Relaxed structures from a DFT study of Bi on Si's site at the 90° Shockley partial in Si (Fd-3m)

They can include metastable forms and reference structures, such as a clean host or a free molecule. Learned potentials proposed many of the starting structures, and made any amorphous part.

The defect in the dipole's cell (BiSi575, charge -1), relaxed in r2SCAN:
576
Lattice="18.8433 -18.9121 -0.0004 21.0148 18.9121 -0.0003 0 0 15.3992" pbc="T T T"
Si 16.458 -12.992 0.038
Si 23.085 -12.992 0.042
Si 18.672 -12.204 0.034
Si 25.256 -12.157 0.038
Si 11.926 -9.858 0.026
Si 7.476 -6.663 0.044
Si 9.705 -5.792 0.042
Si 30.707 5.787 0.042
Si 32.944 6.654 0.04
Si 26.253 9.053 0.002
Si 28.495 9.848 0.026
Si 15.17 12.165 0.032
Si 21.755 12.21 0.032
Si 17.341 13.005 0.033
Si 23.971 12.997 0.042
Si 21.013 -16.152 0.09
Si 16.56 -15.351 0.076
Si 9.696 -3.376 0.063
Si 31.755 -2.864 0.097
Si 5.071 -2.749 0.099
Si 35.364 2.756 0.086
Si 8.65 2.9 0.126
Si 30.709 3.372 0.061
Si 4.345 3.568 0.095
Si 17.245 15.359 0.078
Si 23.875 15.357 0.081
Si 19.424 16.162 0.084
Si 4.749 -0.392 0.249
Si 37.963 -0.391 0.16
Si 2.494 0.403 0.175
Si 35.707 0.4 0.206
Si 31.255 -0.59 0.454
Si 9.096 0.621 0.525
Si 11.36 0.631 1.424
Si 29.014 -0.592 1.505
Si 15.733 -0.396 1.7
Si 26.422 -3.583 1.833
Si 13.145 -3.476 1.824
Si 19.887 -3.544 1.843
Si 28.634 -2.888 1.813
Si 15.443 -2.743 1.824
Si 22.119 -2.737 1.843
Si 22.355 -0.384 1.808
Si 17.991 0.394 1.772
Si 24.595 0.411 1.782
Si 18.278 2.742 1.826
Si 11.776 2.913 1.785
Si 20.513 3.549 1.844
Si 13.989 3.599 1.807
Si 14.052 5.938 1.848
Si 15.291 -9.844 1.924
Si 21.946 -9.844 1.92
Si 28.521 -9.794 1.873
Si 17.522 -9.058 1.916
Si 24.141 -9.035 1.913
Si 30.734 -6.783 1.871
Si 17.553 -6.695 1.879
Si 24.159 -6.692 1.879
Si 13.081 -5.857 1.877
Si 19.784 -5.903 1.876
Si 26.364 -5.921 1.861
Si 24.95 2.753 1.851
Si 27.252 3.492 1.861
Si 20.627 5.908 1.875
Si 27.327 5.867 1.898
Si 16.259 6.702 1.869
Si 22.861 6.699 1.887
Si 9.688 6.802 1.864
Si 16.283 9.045 1.906
Si 22.898 9.062 1.918
Si 11.904 9.814 1.873
Si 25.13 9.845 1.93
Si 18.478 9.855 1.915
Si 17.703 -16.143 2.006
Si 19.899 -15.349 2.007
Si 13.089 -13.025 1.969
Si 19.79 -12.994 1.964
Si 15.316 -12.215 1.957
Si 21.986 -12.198 1.96
Si 10.812 -9.03 1.953
Si 10.825 -6.625 1.955
Si 32.912 -5.97 1.954
Si 6.32 -5.89 1.974
Si 32.848 -3.636 2.006
Si 6.25 -3.517 2.01
Si 34.984 -2.755 2.008
Si 8.469 -2.65 2.023
Si 31.951 2.647 2.007
Si 5.446 2.769 2.029
Si 34.175 3.514 1.998
Si 7.572 3.664 2.038
Si 7.511 5.995 1.969
Si 29.59 6.626 1.957
Si 29.607 9.03 1.955
Si 18.442 12.21 1.952
Si 25.108 12.215 1.961
Si 20.642 13.002 1.962
Si 20.54 15.358 2.001
Si 22.738 16.151 2.012
Si 1.427 -0.399 2.091
Si 34.615 -0.407 2.142
Si 39.035 0.41 2.078
Si 5.822 0.423 2.194
Si 32.316 0.299 2.312
Si 8.096 -0.311 2.382
Si 12.367 -0.304 3.421
Si 28.023 0.309 3.504
Si 14.657 0.406 3.598
Si 12.021 -2.647 3.74
Si 19.055 -0.399 3.712
Si 25.727 -0.39 3.652
Si 21.301 0.411 3.733
Si 14.992 2.75 3.725
Si 10.774 3.761 3.736
Si 18.638 -9.843 3.845
Si 25.227 -9.82 3.842
Si 14.166 -9.052 3.845
Si 20.852 -9.048 3.84
Si 27.423 -9.043 3.8
Si 14.194 -6.671 3.807
Si 20.881 -6.69 3.804
Si 27.424 -6.723 3.788
Si 29.642 -6.042 3.785
Si 16.447 -5.904 3.798
Si 23.095 -5.884 3.8
Si 29.644 -3.737 3.756
Si 16.543 -3.541 3.757
Si 23.195 -3.528 3.768
Si 18.802 -2.752 3.764
Si 25.416 -2.736 3.752
Si 28.386 2.654 3.768
Si 21.595 2.761 3.77
Si 17.214 3.537 3.753
Si 23.857 3.55 3.78
Si 17.323 5.892 3.789
Si 23.964 5.912 3.811
Si 10.78 6.066 3.777
Si 12.999 6.744 3.778
Si 19.537 6.699 3.803
Si 26.219 6.679 3.825
Si 13.002 9.065 3.799
Si 19.572 9.057 3.835
Si 15.199 9.838 3.832
Si 21.787 9.849 3.847
Si 21.02 -16.15 3.937
Si 16.56 -15.351 3.922
Si 16.459 -12.991 3.886
Si 23.089 -12.989 3.891
Si 18.674 -12.202 3.882
Si 25.259 -12.153 3.887
Si 11.927 -9.854 3.876
Si 7.473 -6.656 3.895
Si 9.704 -5.79 3.892
Si 9.695 -3.374 3.913
Si 5.075 -2.75 3.947
Si 35.364 2.754 3.931
Si 30.725 3.372 3.902
Si 4.35 3.571 3.943
Si 30.715 5.789 3.888
Si 32.947 6.658 3.89
Si 26.252 9.058 3.855
Si 28.491 9.859 3.878
Si 15.168 12.173 3.871
Si 21.758 12.209 3.88
Si 17.343 13.005 3.881
Si 23.973 12.996 3.891
Si 17.245 15.358 3.924
Si 23.88 15.355 3.928
Si 19.424 16.162 3.929
Si 31.777 -2.879 3.951
Si 37.959 -0.391 4
Si 2.513 0.407 4.012
Si 35.697 0.398 4.045
Si 8.649 2.899 3.976
Si 4.761 -0.392 4.092
Si 31.33 -0.597 4.323
Si 9.093 0.621 4.377
Si 11.357 0.63 5.276
Si 29.083 -0.598 5.354
Si 15.726 -0.396 5.551
Si 22.403 -0.383 5.64
Si 17.982 0.396 5.624
Si 24.67 0.403 5.603
Si 11.774 2.912 5.636
Si 28.522 -9.791 5.723
Si 30.737 -6.776 5.721
Si 17.557 -6.692 5.727
Si 24.166 -6.686 5.728
Si 13.081 -5.856 5.727
Si 19.789 -5.899 5.724
Si 26.371 -5.913 5.71
Si 26.437 -3.573 5.681
Si 13.143 -3.475 5.674
Si 19.896 -3.54 5.691
Si 28.654 -2.884 5.663
Si 15.44 -2.742 5.675
Si 22.131 -2.733 5.69
Si 18.276 2.744 5.677
Si 24.968 2.75 5.695
Si 27.272 3.479 5.703
Si 13.987 3.599 5.658
Si 20.511 3.552 5.695
Si 14.051 5.938 5.698
Si 20.626 5.911 5.726
Si 27.336 5.86 5.742
Si 16.259 6.701 5.716
Si 22.859 6.701 5.739
Si 9.688 6.805 5.714
Si 16.284 9.043 5.749
Si 11.904 9.819 5.722
Si 17.713 -16.139 5.849
Si 13.096 -13.019 5.817
Si 19.795 -12.99 5.811
Si 15.322 -12.21 5.805
Si 21.991 -12.194 5.809
Si 15.295 -9.84 5.773
Si 21.951 -9.84 5.769
Si 17.526 -9.054 5.765
Si 10.813 -9.027 5.802
Si 24.145 -9.03 5.763
Si 10.825 -6.623 5.805
Si 32.921 -5.979 5.802
Si 6.319 -5.889 5.827
Si 34.187 3.521 5.845
Si 7.51 5.997 5.819
Si 29.594 6.633 5.8
Si 29.607 9.034 5.801
Si 22.897 9.064 5.771
Si 25.129 9.847 5.784
Si 18.479 9.853 5.763
Si 18.446 12.206 5.797
Si 25.107 12.217 5.814
Si 20.645 13 5.808
Si 20.546 15.355 5.843
Si 19.906 -15.345 5.852
Si 32.865 -3.648 5.857
Si 6.248 -3.516 5.863
Si 34.996 -2.754 5.858
Si 8.467 -2.65 5.874
Si 1.449 -0.398 5.923
Si 39.072 0.417 5.895
Si 31.964 2.657 5.854
Si 5.444 2.77 5.88
Si 7.571 3.665 5.888
Si 22.743 16.151 5.856
Si 34.648 -0.403 5.999
Si 5.815 0.423 6.048
Si 8.092 -0.311 6.235
Si 32.359 0.317 6.171
Si 12.365 -0.305 7.272
Si 28.072 0.305 7.375
Si 14.655 0.407 7.449
Si 19.066 -0.399 7.549
Si 25.762 -0.387 7.506
Si 27.427 -6.718 7.639
Si 29.645 -6.034 7.638
Si 16.449 -5.902 7.647
Si 23.099 -5.88 7.649
Si 29.655 -3.727 7.614
Si 16.545 -3.539 7.605
Si 23.205 -3.523 7.617
Si 18.805 -2.751 7.61
Si 25.43 -2.731 7.603
Si 12.02 -2.648 7.591
Si 21.318 0.408 7.562
Si 28.402 2.657 7.62
Si 14.991 2.75 7.575
Si 21.602 2.759 7.614
Si 17.212 3.541 7.603
Si 23.865 3.545 7.624
Si 10.773 3.761 7.586
Si 17.32 5.898 7.64
Si 10.78 6.066 7.627
Si 12.997 6.747 7.628
Si 13 9.069 7.649
Si 16.469 -12.983 7.733
Si 23.088 -12.989 7.741
Si 18.681 -12.197 7.73
Si 25.259 -12.152 7.737
Si 11.931 -9.849 7.724
Si 18.643 -9.837 7.694
Si 25.228 -9.818 7.692
Si 14.169 -9.048 7.694
Si 20.856 -9.044 7.689
Si 27.424 -9.039 7.65
Si 7.474 -6.661 7.747
Si 14.195 -6.668 7.656
Si 20.886 -6.685 7.653
Si 9.704 -5.791 7.743
Si 30.735 3.402 7.735
Si 30.719 5.807 7.731
Si 23.968 5.908 7.658
Si 19.535 6.701 7.654
Si 26.225 6.67 7.672
Si 32.955 6.666 7.738
Si 19.57 9.06 7.687
Si 26.254 9.052 7.704
Si 15.204 9.826 7.678
Si 21.785 9.852 7.699
Si 28.494 9.852 7.73
Si 15.179 12.155 7.713
Si 21.755 12.212 7.732
Si 17.351 12.997 7.727
Si 23.971 12.998 7.743
Si 21.015 -16.15 7.788
Si 16.576 -15.342 7.766
Si 9.694 -3.375 7.764
Si 31.795 -2.877 7.792
Si 5.071 -2.749 7.799
Si 38.031 -0.388 7.818
Si 35.811 0.423 7.841
Si 35.384 2.767 7.773
Si 8.648 2.9 7.826
Si 4.346 3.57 7.794
Si 17.262 15.348 7.764
Si 23.875 15.358 7.78
Si 19.439 16.159 7.772
Si 4.749 -0.391 7.947
Si 2.496 0.405 7.87
Si 31.341 -0.595 8.128
Si 9.091 0.621 8.228
Si 11.355 0.631 9.126
Si 29.09 -0.572 9.277
Si 15.733 -0.396 9.397
Si 24.654 0.399 9.441
Si 26.444 -3.569 9.537
Si 13.144 -3.476 9.524
Si 19.896 -3.539 9.538
Si 28.66 -2.868 9.521
Si 15.443 -2.742 9.523
Si 22.13 -2.733 9.536
Si 22.393 -0.383 9.48
Si 17.992 0.395 9.466
Si 18.279 2.744 9.524
Si 24.968 2.744 9.543
Si 11.774 2.913 9.486
Si 20.515 3.55 9.541
Si 13.987 3.6 9.507
Si 14.051 5.939 9.547
Si 15.302 -9.83 9.622
Si 21.95 -9.84 9.619
Si 28.521 -9.791 9.572
Si 17.531 -9.049 9.614
Si 24.145 -9.03 9.612
Si 30.733 -6.769 9.577
Si 17.559 -6.688 9.576
Si 24.166 -6.685 9.578
Si 32.931 -6.002 9.64
Si 13.082 -5.857 9.577
Si 19.79 -5.897 9.573
Si 26.372 -5.91 9.562
Si 27.273 3.469 9.554
Si 20.627 5.909 9.574
Si 27.338 5.851 9.593
Si 16.257 6.706 9.57
Si 22.862 6.699 9.586
Si 9.687 6.804 9.563
Si 16.281 9.049 9.606
Si 22.897 9.062 9.619
Si 11.903 9.824 9.574
Si 25.129 9.845 9.631
Si 18.478 9.855 9.616
Si 17.705 -16.14 9.702
Si 19.9 -15.347 9.705
Si 13.115 -12.995 9.666
Si 19.792 -12.991 9.663
Si 15.337 -12.196 9.653
Si 21.988 -12.195 9.659
Si 10.813 -9.031 9.652
Si 10.825 -6.626 9.655
Si 6.319 -5.889 9.677
Si 32.891 -3.68 9.676
Si 6.247 -3.516 9.713
Si 35.015 -2.765 9.694
Si 8.466 -2.65 9.725
Si 32.642 0.437 9.701
Si 32.007 2.711 9.656
Si 5.442 2.77 9.73
Si 34.217 3.556 9.686
Si 7.569 3.664 9.738
Si 7.51 5.996 9.668
Si 29.598 6.617 9.656
Si 29.61 9.024 9.655
Si 18.443 12.21 9.653
Si 25.106 12.216 9.663
Si 20.641 13.004 9.662
Si 20.541 15.36 9.7
Si 22.739 16.153 9.711
Si 1.43 -0.397 9.789
Si 34.803 -0.401 9.77
Si 39.043 0.413 9.771
Si 5.812 0.422 9.899
Si 8.089 -0.312 10.086
Si 12.369 -0.305 11.12
Si 27.968 0.297 11.254
Si 14.66 0.406 11.296
Si 12.022 -2.648 11.44
Si 19.066 -0.4 11.398
Si 25.698 -0.395 11.364
Si 21.316 0.408 11.409
Si 14.993 2.75 11.423
Si 10.773 3.762 11.436
Si 18.639 -9.841 11.545
Si 25.222 -9.825 11.542
Si 14.168 -9.052 11.544
Si 20.852 -9.048 11.539
Si 27.418 -9.049 11.5
Si 14.195 -6.671 11.506
Si 20.88 -6.69 11.503
Si 27.412 -6.732 11.491
Si 29.626 -6.04 11.496
Si 16.448 -5.903 11.496
Si 23.092 -5.886 11.498
Si 29.628 -3.733 11.478
Si 16.546 -3.54 11.454
Si 23.194 -3.531 11.465
Si 18.806 -2.752 11.458
Si 25.414 -2.741 11.456
Si 28.383 2.637 11.478
Si 21.601 2.758 11.463
Si 17.215 3.539 11.451
Si 23.863 3.544 11.47
Si 17.322 5.896 11.49
Si 23.967 5.907 11.506
Si 10.78 6.068 11.476
Si 12.998 6.747 11.477
Si 19.537 6.699 11.503
Si 26.223 6.671 11.518
Si 13.001 9.068 11.498
Si 19.57 9.058 11.537
Si 15.2 9.839 11.536
Si 21.786 9.85 11.548
Si 21.012 -16.152 11.64
Si 16.564 -15.348 11.621
Si 16.463 -12.988 11.586
Si 23.084 -12.992 11.591
Si 18.676 -12.201 11.582
Si 25.255 -12.157 11.587
Si 11.928 -9.857 11.575
Si 7.474 -6.661 11.596
Si 9.704 -5.792 11.592
Si 9.694 -3.375 11.614
Si 31.815 -3.032 11.622
Si 5.071 -2.749 11.65
Si 35.365 2.769 11.63
Si 30.736 3.332 11.59
Si 4.343 3.568 11.645
Si 30.725 5.762 11.582
Si 32.952 6.655 11.587
Si 26.254 9.052 11.551
Si 28.494 9.851 11.578
Si 15.169 12.173 11.579
Si 21.755 12.211 11.582
Si 17.344 13.006 11.583
Si 23.97 12.997 11.592
Si 17.251 15.359 11.627
Si 23.874 15.358 11.631
Si 19.428 16.166 11.632
Si 37.972 -0.384 11.704
Si 2.494 0.404 11.725
Si 35.72 0.415 11.748
Si 8.648 2.9 11.676
Bi 31.246 -0.461 11.807
Si 4.747 -0.392 11.799
Si 9.092 0.621 12.077
Si 11.358 0.63 12.975
Si 28.814 -0.579 13.238
Si 15.734 -0.396 13.247
Si 22.375 -0.382 13.339
Si 17.993 0.394 13.316
Si 24.623 0.405 13.303
Si 11.775 2.912 13.335
Si 28.52 -9.793 13.422
Si 30.732 -6.778 13.423
Si 17.556 -6.692 13.427
Si 24.147 -6.705 13.429
Si 13.081 -5.858 13.426
Si 19.787 -5.901 13.423
Si 26.346 -5.939 13.414
Si 26.408 -3.607 13.388
Si 13.145 -3.476 13.373
Si 19.892 -3.542 13.388
Si 28.603 -2.887 13.386
Si 15.443 -2.743 13.373
Si 22.125 -2.735 13.386
Si 18.279 2.743 13.374
Si 24.956 2.747 13.396
Si 20.515 3.549 13.391
Si 27.26 3.478 13.399
Si 13.989 3.599 13.356
Si 14.052 5.938 13.396
Si 20.628 5.908 13.424
Si 27.333 5.856 13.44
Si 16.258 6.704 13.419
Si 22.862 6.698 13.435
Si 9.687 6.803 13.414
Si 11.903 9.817 13.422
Si 13.098 -13.014 13.519
Si 19.788 -12.996 13.514
Si 15.324 -12.208 13.506
Si 21.983 -12.202 13.51
Si 15.296 -9.839 13.473
Si 21.941 -9.85 13.47
Si 17.526 -9.054 13.465
Si 10.812 -9.033 13.501
Si 24.134 -9.044 13.463
Si 10.825 -6.627 13.505
Si 32.918 -5.981 13.516
Si 6.319 -5.89 13.526
Si 34.191 3.53 13.55
Si 7.509 5.995 13.518
Si 29.597 6.609 13.496
Si 16.281 9.048 13.456
Si 29.61 9.019 13.5
Si 22.897 9.061 13.468
Si 25.13 9.845 13.48
Si 18.477 9.856 13.465
Si 18.441 12.211 13.503
Si 25.107 12.216 13.512
Si 20.64 13.004 13.512
Si 17.7 -16.143 13.557
Si 19.896 -15.351 13.557
Si 32.868 -3.65 13.584
Si 6.247 -3.517 13.562
Si 8.467 -2.65 13.574
Si 34.993 -2.749 13.559
Si 1.424 -0.399 13.642
Si 39.034 0.411 13.631
Si 31.97 2.682 13.576
Si 5.442 2.769 13.58
Si 7.569 3.664 13.588
Si 20.539 15.36 13.551
Si 22.737 16.152 13.562
Si 34.643 -0.398 13.692
Si 5.814 0.422 13.749
Si 8.091 -0.312 13.935
Si 32.401 0.38 13.991
Si 12.371 -0.305 14.97
Si 27.863 0.344 15.144
Si 14.662 0.406 15.146
Si 25.628 -0.39 15.245
Si 27.417 -6.73 15.338
Si 29.635 -6.049 15.339
Si 16.447 -5.905 15.347
Si 29.631 -3.747 15.31
Si 16.544 -3.542 15.305
Si 23.184 -3.534 15.319
Si 18.804 -2.753 15.31
Si 25.4 -2.745 15.305
Si 12.023 -2.648 15.289
Si 19.06 -0.401 15.253
Si 21.307 0.409 15.27
Si 14.994 2.75 15.273
Si 28.359 2.664 15.333
Si 21.596 2.759 15.316
Si 17.216 3.538 15.301
Si 23.858 3.546 15.324
Si 10.775 3.761 15.285
Si 17.322 5.895 15.339
Si 10.78 6.066 15.326
Si 12.999 6.744 15.326
Si 13.001 9.064 15.347
Si 18.636 -9.844 15.396
Si 25.223 -9.824 15.392
Si 14.165 -9.054 15.394
Si 20.849 -9.051 15.39
Si 27.419 -9.048 15.351
Si 14.193 -6.672 15.356
Si 20.875 -6.693 15.355
Si 23.087 -5.89 15.35
Si 23.966 5.909 15.357
Si 19.537 6.699 15.352
Si 26.222 6.674 15.369
Si 19.57 9.058 15.386
Si 15.2 9.833 15.387
Si 21.786 9.85 15.397
